amorphous 3:1:2 indium-gallium-zinc oxide, O atom (bonded to 3 In and 1 Zn at 2.01 to 2.28 Å), undefected host, quenched structure no. 4 by r2SCAN with semicore states (remark: such values missed their lab check; a learned potential made the glass) → ¹⁷O C_Q -2.80 MHz
a-GaZnO (Ga:Zn = 1:2), O atom (bonded to 1 Ga and 3 Zn; 3.63 Å from the defect) at an O vacancy holding one H (charge -1; as H on metal; the missing O was bonded to 4 Zn; nearest metals Zn at 1.6 Å, Zn at 1.8 Å, Zn at 1.9 Å, Zn at 2.1 Å and Zn at 2.9 Å) by DFT-r2SCAN (remark: such values missed their lab check; a learned potential made the glass; it may ionize in a larger cell; metals trap two of the electrons, and in HSE06 such forms are almost never as stable as charge +1) → ¹⁷O C_Q 1.84 MHz, asymmetry parameter η of the electric field gradient tensor 0.18
amorphous InGaZnO4, O atom (bonded to 1 In, 1 Ga and 2 Zn; 3.44 Å from the defect) at an O vacancy (charge 0; the missing O was bonded to 3 In; nearest metals In at 1.7 Å, In at 1.8 Å, In at 2.1 Å, Zn at 3.1 Å and In at 3.2 Å) by DFT-r2SCAN (remark: such values missed their lab check; a learned potential made the glass) → ¹⁷O C_Q 2.75 MHz, asymmetry parameter η of the electric field gradient tensor 0.43
amorphous 1:1:4 indium-gallium-zinc oxide, O atom (bonded to 1 In and 2 Zn at 1.86 to 2.08 Å), undefected host, quenched structure no. 4 by DFT-r2SCAN (remark: such values missed their lab check; a learned potential made the glass) → ¹⁷O C_Q 4.73 MHz, asymmetry parameter η of the electric field gradient tensor 0.30
amorphous In-Ga-Zn oxide (In:Ga:Zn = 4:2:3), O atom (bonded to 2 In and 1 Ga; 1.74 Å from the defect) at an O vacancy holding two H (charge +2; as one H on metal and a hydroxyl; the missing O was bonded to 3 In; nearest metals In at 2.0 Å, In at 2.2 Å, In at 2.2 Å, Ga at 3.0 Å and Zn at 3.1 Å) by DFT-r2SCAN (remark: such values missed their lab check; a learned potential made the glass) → ¹⁷O C_Q 4.10 MHz, asymmetry parameter η of the electric field gradient tensor 0.63
amorphous 2:1:2 indium-gallium-zinc oxide, O atom (bonded to 1 In, 1 Ga and 2 Zn; 2.76 Å from the defect) at an O vacancy (charge +2; the missing O was bonded to 2 In and 2 Zn; nearest metals Zn at 1.8 Å, In at 2.3 Å, Zn at 2.9 Å, In at 2.9 Å and Zn at 3.2 Å) by DFT-r2SCAN (remark: such values missed their lab check; a learned potential made the glass) → ¹⁷O C_Q -2.49 MHz, asymmetry parameter η of the electric field gradient tensor 0.42
amorphous 3:1:1 indium-gallium-zinc oxide, O atom (bonded to 3 In and 1 Ga; 3.30 Å from the defect) at an O vacancy (charge +2; the missing O was bonded to 2 In and 2 Zn; nearest metals In at 2.2 Å, In at 2.3 Å, Zn at 2.4 Å, Zn at 2.8 Å and Zn at 3.0 Å) by LAK on r2SCAN geometries (remark: such values missed their lab check; a learned potential made the glass; the sign means little, as η is near 1) → ¹⁷O C_Q 1.35 MHz
a-InGaO (In:Ga = 1:5), O atom (bonded to 1 In and 2 Ga; 2.62 Å from the defect) at an O vacancy holding two H (charge +2; as one H on metal and a hydroxyl; the missing O was bonded to 1 In and 3 Ga; nearest metals Ga at 1.9 Å, Ga at 2.2 Å, Ga at 2.3 Å, In at 2.5 Å and Ga at 3.6 Å) by LAK on r2SCAN geometries (remark: such values missed their lab check; a learned potential made the glass) → ¹⁷O C_Q 5.42 MHz
amorphous In-Ga-Zn oxide (In:Ga:Zn = 4:1:1), O atom (bonded to 2 Ga and 1 Zn; 2.53 Å from the defect) at an O vacancy holding one H (charge +1; as H on metal; the missing O was bonded to 3 In and 1 Ga; nearest metals In at 2.1 Å, Ga at 2.2 Å, In at 2.3 Å, In at 2.7 Å and Zn at 3.0 Å) by DFT-r2SCAN (remark: such values missed their lab check; a learned potential made the glass) → ¹⁷O C_Q 4.79 MHz, asymmetry parameter η of the electric field gradient tensor 0.47
amorphous In-Ga-Zn oxide (In:Ga:Zn = 5:1:3), O atom (bonded to 1 In, 1 Ga and 1 Zn at 1.86 to 2.13 Å), defect-free, quenched sample 4 by HSE06 on r2SCAN geometries (remark: such values missed their lab check; a learned potential made the glass) → ¹⁷O C_Q 4.94 MHz
amorphous Ga2O3, O atom (bonded to 3 Ga; 2.98 Å from the defect) at interstitial H (charge +1; as a hydroxyl; nearest metals Ga at 2.5 Å, Ga at 2.6 Å, Ga at 2.9 Å, Ga at 3.0 Å and Ga at 3.3 Å) by LAK on r2SCAN geometries (remark: such values missed their lab check; a learned potential made the glass) → ¹⁷O C_Q 4.90 MHz
a-GaZnO (Ga:Zn = 2:1), O atom (bonded to 4 Ga; to 2 Ga without the defect; 3.82 Å from the defect) at interstitial H (charge -1; as H on metal; nearest metals Ga at 1.6 Å, Ga at 1.9 Å, Ga at 2.6 Å, Zn at 2.7 Å and Zn at 3.2 Å) by DFT-r2SCAN (remark: such values missed their lab check; a learned potential made the glass; usually not the lowest form at this charge) → ¹⁷O C_Q 3.32 MHz, asymmetry parameter η of the electric field gradient tensor 0.59
amorphous 1:3:6 indium-gallium-zinc oxide, O atom (bonded to 1 Ga and 2 Zn; 3.81 Å from the defect) at interstitial H (charge +1; as a hydroxyl; nearest metals Ga at 2.4 Å, Zn at 2.6 Å, Zn at 2.7 Å, Zn at 2.8 Å and Ga at 3.2 Å) by DFT-r2SCAN (remark: such values missed their lab check; a learned potential made the glass) → ¹⁷O C_Q 2.45 MHz, asymmetry parameter η of the electric field gradient tensor 0.77
a-GaZnO (Ga:Zn = 1:1), O atom (bonded to 1 Ga and 2 Zn; 1.91 Å from the defect) at interstitial H (charge -1; as a hydroxyl; nearest metals Ga at 2.5 Å, Ga at 2.5 Å, Zn at 2.5 Å, Zn at 2.6 Å and Zn at 2.8 Å) by LAK on r2SCAN geometries (remark: such values missed their lab check; a learned potential made the glass; metals trap two of the electrons, and in HSE06 such forms are almost never as stable as charge +1) → ¹⁷O C_Q 4.00 MHz
amorphous 1:3:2 indium-gallium-zinc oxide, O atom (bonded to 1 In, 1 Ga and 1 Zn at 1.91 to 2.02 Å), undefected host, quenched structure no. 1 by HSE06 on r2SCAN geometries (remark: such values missed their lab check; a learned potential made the glass) → ¹⁷O C_Q 5.30 MHz
amorphous 5:1:6 indium-gallium-zinc oxide, O atom (bonded to 3 In and 1 Zn; 3.77 Å from the defect) at interstitial H (charge -1; as H on metal; nearest metals Zn at 1.7 Å, Zn at 1.8 Å, Zn at 2.7 Å, Zn at 3.1 Å and Zn at 3.2 Å) by DFT-r2SCAN (remark: such values missed their lab check; a learned potential made the glass; usually not the lowest form at this charge; the sign means little, as η is near 1) → ¹⁷O C_Q 1.64 MHz, asymmetry parameter η of the electric field gradient tensor 0.92
a-InZnO (In:Zn = 2:1), O atom (of a hydroxyl; neighbours In at 2.16 Å (which has 6 O), In at 2.30 Å (6 O); H at 0.984 Å; 0.98 Å from the defect) at interstitial H (charge -1; as a hydroxyl; nearest metals Zn at 2.2 Å, In at 2.6 Å, Zn at 2.9 Å, In at 3.1 Å and In at 3.1 Å) by HSE06 on r2SCAN geometries (remark: such values missed their lab check; a learned potential made the glass; the structure isn't a minimum in HSE06; it may ionize in a larger cell; metals trap two of the electrons, and in HSE06 such forms are almost never as stable as charge +1; includes a lasting rearrangement of the glass) → ¹⁷O C_Q -6.48 MHz, asymmetry parameter η of the electric field gradient tensor 0.57
amorphous 2:1:1 indium-gallium-zinc oxide, O atom (bonded to 2 In, 1 Ga and 1 Zn; 2.68 Å from the defect) at interstitial H (charge -1; as H on metal; nearest metals Ga at 1.8 Å, In at 2.1 Å, Zn at 2.6 Å, Zn at 2.7 Å and In at 3.0 Å) by HSE06 on r2SCAN geometries (remark: such values missed their lab check; a learned potential made the glass; usually not the lowest form at this charge) → ¹⁷O C_Q 3.65 MHz
amorphous-phase In2O3, O atom (bonded to 3 In at 2.04 to 2.09 Å), undefected host, quenched structure no. 1 by DFT-r2SCAN (remark: such values missed their lab check; a learned potential made the glass) → ¹⁷O C_Q 3.66 MHz, asymmetry parameter η of the electric field gradient tensor 0.49
amorphous In-Ga-Zn oxide (In:Ga:Zn = 1:4:1), O atom (neighbours Ga at 1.79 Å (which has 4 O), Zn at 2.02 Å (4 O), In at 2.14 Å (5 O); H at 2.22 Å; 2.22 Å from the defect) at interstitial H (charge -1; as H on metal; nearest metals Ga at 1.5 Å, Zn at 1.7 Å, Ga at 2.9 Å, Ga at 3.3 Å and Ga at 3.4 Å) by HSE06 on r2SCAN geometries (remark: such values missed their lab check; a learned potential made the glass; usually not the lowest form at this charge) → ¹⁷O C_Q 5.69 MHz, asymmetry parameter η of the electric field gradient tensor 0.34
a-InGaO (In:Ga = 1:2), O atom (bonded to 1 In and 2 Ga; 3.16 Å from the defect) at an O vacancy holding one H (charge -1; as H on metal; the missing O was bonded to 2 In and 1 Ga; nearest metals Ga at 1.5 Å, In at 2.0 Å, In at 2.4 Å, Ga at 3.0 Å and Ga at 3.4 Å) by HSE06 on r2SCAN geometries (remark: such values missed their lab check; a learned potential made the glass; metals trap two of the electrons, and in HSE06 such forms are almost never as stable as charge +1) → ¹⁷O C_Q 6.45 MHz
amorphous 1:1:2 indium-gallium-zinc oxide, O atom (bonded to 2 In and 2 Zn; 2.59 Å from the defect) at an O vacancy holding two H (charge 0; as two H on metals; the missing O was bonded to 3 In and 1 Zn; nearest metals In at 2.1 Å, Zn at 2.3 Å, In at 2.5 Å, In at 2.6 Å and Zn at 3.4 Å) by DFT-r2SCAN (remark: such values missed their lab check; a learned potential made the glass; includes a lasting rearrangement of the glass) → ¹⁷O C_Q 1.55 MHz, asymmetry parameter η of the electric field gradient tensor 0.48
amorphous In-Zn oxide (In:Zn = 1:2), O atom (bonded to 2 In and 2 Zn; 3.10 Å from the defect) at interstitial H (charge -1; as a hydroxyl; nearest metals Zn at 2.4 Å, Zn at 2.5 Å, In at 2.6 Å, In at 2.6 Å and In at 2.8 Å) by DFT-r2SCAN (remark: such values missed their lab check; a learned potential made the glass; it may ionize in a larger cell; metals trap two of the electrons, and in HSE06 such forms are almost never as stable as charge +1; includes a lasting rearrangement of the glass) → ¹⁷O C_Q 3.19 MHz, asymmetry parameter η of the electric field gradient tensor 0.09
amorphous 10:1:1 indium-gallium-zinc oxide, O atom (bonded to 3 In; 2.73 Å from the defect) at interstitial H (charge -1; as H on metal; nearest metals In at 1.9 Å, In at 2.0 Å, Ga at 2.8 Å, Ga at 3.0 Å and In at 3.1 Å) by HSE06 on r2SCAN geometries (remark: such values missed their lab check; a learned potential made the glass; usually not the lowest form at this charge) → ¹⁷O C_Q 5.19 MHz
amorphous 2:2:1 indium-gallium-zinc oxide, O atom (bonded to 2 In, 1 Ga and 1 Zn; 3.78 Å from the defect) at interstitial H (charge -1; as a hydroxyl; nearest metals Zn at 2.3 Å, Ga at 2.4 Å, Ga at 2.4 Å, In at 2.8 Å and In at 2.9 Å) by LAK on r2SCAN geometries (remark: such values missed their lab check; a learned potential made the glass; it may ionize in a larger cell; metals trap two of the electrons, and in HSE06 such forms are almost never as stable as charge +1) → ¹⁷O C_Q -2.41 MHz
a-InZnO (In:Zn = 1:1), O atom (neighbours Zn at 1.93 Å (which has 4 O), Zn at 1.99 Å (4 O), Zn at 2.06 Å (4 O), In at 2.15 Å (6 O); 2.69 Å from the defect) at interstitial H (charge -1; as H on metal; nearest metals Zn at 1.7 Å, Zn at 1.8 Å, In at 2.8 Å, Zn at 2.9 Å and Zn at 3.1 Å) by HSE06 on r2SCAN geometries (remark: such values missed their lab check; a learned potential made the glass; usually not the lowest form at this charge) → ¹⁷O C_Q -2.89 MHz, asymmetry parameter η of the electric field gradient tensor 0.44
amorphous In-Ga-Zn oxide (In:Ga:Zn = 2:1:3), O atom (bonded to 2 In and 1 Ga at 1.87 to 2.15 Å), defect-free, quenched sample 1 by HSE06 on r2SCAN geometries (remark: such values missed their lab check; a learned potential made the glass) → ¹⁷O C_Q 4.37 MHz